Q: What does DD-RSH-CAM give for the Ti_Nb defect in rhombohedral lithium niobate (R3c, No. 161) (remark: less sure for a partly filled d or f shell; this method missed its lab check)?
A: The transition level above valence band (+3/+2) is 1.83 eV and the transition level below conduction band (+3/+2) is 4.47 eV.